{"formula": "a Si vacancy near the interface of SiO2 on the polar faces of 4H-SiC", "case": "6.4 Å into the 4H-SiC from interface 2, the C face, (000-1), of 4H-SiC against SiO2, at a site bonded to 4 C", "xc": "TASK", "remark": "one site in one model; the same calculation in HSE06 missed its lab check", "transition level above valence band of 4H-SiC (-1/-2) [eV]": 1.98, "transition level above valence band of 4H-SiC (-2/-3) [eV]": 2.35, "transition level above valence band of 4H-SiC (-3/-4) [eV]": 2.87}